Ba2V2O7 [C2/m], (110) surface, 18.5 Å film by HSE12s (remark: doubtful: it includes the strain energy of another functional's geometry) -> surface energy 0.4 J/m^2
monoclinic Pt1 Sr2 Zn1 (010) [P21/m], 6.6-Å-thick slab by HSE06 (remark: doubtful: it includes the strain energy of another functional's geometry) -> surface energy 0.6 J/m^2
VPd2Au [R3m], (11-20) surface, 6.9 Å film by MACE-MPA-0 (machine-learned potential) -> surface energy 1.4 J/m^2
hexagonal Al3 Co1 Ta2 (10-10) [P63/mmc], 4.4-Å-thick slab by r2SCAN (remark: doubtful) -> surface energy 2.3 J/m^2
monoclinic Au4 In1 Pd1 (100) [C2/m], 8.7-Å-thick slab by PET-MAD-S 1.6 (machine-learned potential) -> surface energy 1.0 J/m^2
InAl2BAs4 [R3m], (11-20) surface, 3.9 Å film by PET-OMAD-S (machine-learned potential) -> surface energy 0.4 J/m^2
monoclinic C4 Hf1 Mo1 Ta2 (010) [C2/m], 7.9-Å-thick slab by r2SCAN -> surface energy 3.3 J/m^2
monoclinic Au5 Ni1 (100) [C2/m], 13.1-Å-thick slab by r2SCAN -> surface energy 1.0 J/m^2
Ca5RhPd4 [P4/mmm], (110) surface, 9.9 Å film by HSE06 (remark: doubtful: it includes the strain energy of another functional's geometry) -> surface energy 0.8 J/m^2
Ni3CuAl2 [Cmmm], (100) surface, 6.9 Å film by HSE06 (remark: doubtful: it includes the strain energy of another functional's geometry) -> surface energy 2.1 J/m^2
C40 TiSi2 (11-20), 8.6-Å-thick slab by LDA (remark: doubtful: it includes the strain energy of another functional's geometry) -> surface energy 2.1 J/m^2
trigonal Al2 Ge2 O8 Sr1 (11-20) [P-3], 8.0-Å-thick slab by r2SCAN -> surface energy 1.4 J/m^2